Simulation summary

Task: estimate the r2SCAN+U result for spinel cadmium ferrite.
Answer: vibrational free energy (50 K) 61 meV/atom, vibrational free energy (100 K) 59 meV/atom, vibrational free energy (200 K) 50 meV/atom, vibrational free energy (298 K) 33 meV/atom, vibrational free energy (600 K) -57 meV/atom and vibrational free energy (1000 K) -233 meV/atom

Task: estimate the DFT (r2SCAN) result for chalcopyrite AgAlSe2 (space group I-42d).
Answer: vibrational free energy (50 K) 30 meV/atom, vibrational free energy (100 K) 24 meV/atom, vibrational free energy (200 K) 0.0 meV/atom, vibrational free energy (298 K) -34 meV/atom, vibrational free energy (600 K) -181 meV/atom and vibrational free energy (1000 K) -436 meV/atom

Q: What does DFT (r2SCAN) give for BiRhZr (space group F-43m)?
A: The vibrational free energy (50 K) is 27 meV/atom, the vibrational free energy (100 K) is 22 meV/atom, the vibrational free energy (200 K) is 1 meV/atom, the vibrational free energy (298 K) is -31 meV/atom, the vibrational free energy (600 K) is -173 meV/atom and the vibrational free energy (1000 K) is -422 meV/atom.

Task: estimate the DFT (r2SCAN) result for Ga2NiSm (space group Cmmm).
Answer: vibrational free energy (50 K) 27 meV/atom, vibrational free energy (100 K) 22 meV/atom, vibrational free energy (200 K) 1 meV/atom, vibrational free energy (298 K) -32 meV/atom, vibrational free energy (600 K) -175 meV/atom and vibrational free energy (1000 K) -425 meV/atom

Q: What does r2SCAN+rVV10 give for AgBi5Te8 (space group F-43m)?
A: The vibrational free energy (50 K) is 12 meV/atom, the vibrational free energy (100 K) is 1 meV/atom, the vibrational free energy (200 K) is -36 meV/atom, the vibrational free energy (298 K) is -86 meV/atom, the vibrational free energy (600 K) is -282 meV/atom and the vibrational free energy (1000 K) is -602 meV/atom.

Q: What does DFT (r2SCAN) give for calcium copper selenite (space group C2/c)?
A: The vibrational free energy (50 K) is 65 meV/atom, the vibrational free energy (100 K) is 63 meV/atom, the vibrational free energy (200 K) is 51 meV/atom, the vibrational free energy (298 K) is 32 meV/atom, the vibrational free energy (600 K) is -62 meV/atom and the vibrational free energy (1000 K) is -243 meV/atom.

Task: estimate the DFT (r2SCAN) result for Fe2LaP2 (space group I4/mmm).
Answer: vibrational free energy (50 K) 40 meV/atom, vibrational free energy (100 K) 37 meV/atom, vibrational free energy (200 K) 22 meV/atom, vibrational free energy (298 K) -3 meV/atom, vibrational free energy (600 K) -121 meV/atom and vibrational free energy (1000 K) -336 meV/atom

Task: estimate the DFT (r2SCAN) result for CuMgO2 (space group Cmme).
Answer: vibrational free energy (50 K) 63 meV/atom, vibrational free energy (100 K) 62 meV/atom, vibrational free energy (200 K) 55 meV/atom, vibrational free energy (298 K) 41 meV/atom, vibrational free energy (600 K) -41 meV/atom and vibrational free energy (1000 K) -205 meV/atom

Task: estimate the r2SCAN+rVV10 result for C5H5BF4KNO (space group Pbcm).
Answer: vibrational free energy (50 K) 165 meV/atom, vibrational free energy (100 K) 163 meV/atom, vibrational free energy (200 K) 154 meV/atom, vibrational free energy (298 K) 141 meV/atom, vibrational free energy (600 K) 75 meV/atom and vibrational free energy (1000 K) -54 meV/atom

Task: estimate the DFT (r2SCAN) result for GeLu2O5 (space group Pnma).
Answer: vibrational free energy (50 K) 66 meV/atom, vibrational free energy (100 K) 65 meV/atom, vibrational free energy (200 K) 55 meV/atom, vibrational free energy (298 K) 38 meV/atom, vibrational free energy (600 K) -49 meV/atom and vibrational free energy (1000 K) -221 meV/atom

Q: What does r2SCAN+rVV10 give for AsKMg (space group P4/nmm)?
A: The vibrational free energy (50 K) is 30 meV/atom, the vibrational free energy (100 K) is 26 meV/atom, the vibrational free energy (200 K) is 6 meV/atom, the vibrational free energy (298 K) is -25 meV/atom, the vibrational free energy (600 K) is -162 meV/atom and the vibrational free energy (1000 K) is -403 meV/atom.

Task: estimate the r2SCAN+rVV10 result for ordered W0.25Mo0.75Se0.5S1.5 (space group P-6m2).
Answer: vibrational free energy (50 K) 50 meV/atom, vibrational free energy (100 K) 48 meV/atom, vibrational free energy (200 K) 37 meV/atom, vibrational free energy (298 K) 18 meV/atom, vibrational free energy (600 K) -82 meV/atom and vibrational free energy (1000 K) -272 meV/atom